Calculated properties

| crystal | system | functional | remark | energy of solution from the gas phase (negative if energetically favourable) [eV] | ZPE correction to E_sol [eV] |
|---|---|---|---|---|---|
| SiO2 (amorphous) | one Ar atom, lowest-energy solute site in one amorphous cell, centred 3.56 Å from the nearest atom of the solute-free host, minimum solute–host separation r(Ar–O) = 3.56 Å | r²SCAN+rVV10 | not checked against measurements; a learned potential made the glass | -0.28 | 0.00 |